HSE06 predicts that BaYAuTe₃ [P2₁/m, No. 11] (at the lattice parameters of BaScAuTe₃) has a calculated band gap of 0.65 eV.